First-principles data

LiHgO in C2/c, at 2.5 GPa by HSE06 → calculated band-gap energy 2.0 eV
Co3In2 in P-3m1 by PBE (remark: not the ground state; doubtful) → DOS near E_F (about ±0.2 eV) 1.277 states/eV per atom